HfAuAl (F-43m, #216) | PBEsol (remark: doubtful) | mean electronic relative permittivity: 21.06 | long-wavelength refractive index (mean over directions): 4.589